Crystal & System & Theory & Remark & BE(Mo 3d5/2) relative to the Fermi edge with single-line experimental calibration [eV] & Molybdenum 3d5/2 core-electron binding energy shift (ΔCEBE) from the same level in the substrate [eV] \\
\hline
bare Mo(110) & surface Mo atom (bonded to 10 Mo, and to I of the adsorbate; level with the adsorbate-free surface's top heavy atom; one of 9 alike) beside reacted SiI4 (split into Si (on Mo) and 4 × I (on Mo)), coverage 0.89 per nm² & PBEsol ΔSCF on r²SCAN+rVV10 geometries & its lab check passed, but had no case like this; other products may be lower & 227.71 & -0.18 \\